Formula; Space group; Method; Remark; Result
ZrNb₂Mo₃Co₇ intermetallic; R3m; DFT (r2SCAN); -; "N(E) within ~0.4 eV of E_F 0.965 states/eV per atom; spin polarisation near the Fermi level -16.13 %; maximum spin magnetic moment on a single atom 1.901 μ_B"
Ta₃Co₂NiSi₃ (tantalum cobalt nickel silicide); P3m1; DFT-PBEsol; doubtful: it includes the strain energy of another functional's geometry; ΔE_f -0.35 eV per atom